First-principles data

Within RPBE, a single Pd adatom at a close-packed step on the V(110) surface (remark: the program warned about an electronic state) is found to have a ΔE(terrace → step foot) of -0.331 eV.